DFT-PBE gives trigonal Pt2SeTe5Zr (space group P3m1, #156) (remark: doubtful: it includes the strain energy of another functional's geometry) a ΔEf of -0.56 eV atom⁻¹. DFT-PBE predicts that orthorhombic CoPtRuSi6 (space group Cmmm, #65) has a ΔEf of -0.40 eV atom⁻¹.